Computed values

crystal  case  functional  remark  result
W diffusion along the Σ13 (31-40)[0001] symmetric tilt grain boundary in hcp Ru  -  r2SCAN  this method missed its lab check  relative energy of substitutional W, referenced to the most stable W state there 0.00 eV; energy of the W–vacancy complex on Ru sites above the most stable W configuration there 1.42 eV; ΔE of the W interstitial or interstitialcy vs. the most stable W configuration there 2.33 eV
W diffusion along the coincidence interface of Ru(0001) with Ta-terminated WC-type TaN(0001)  matched at 16:13 surface cells, rotated by 13.9°, TaN strained by 2.2% and 2.2%  RPBE  the same calculation in r2SCAN missed its lab check; an idealized interface  relative energy of substitutional W, referenced to the most stable W state there 0.00 eV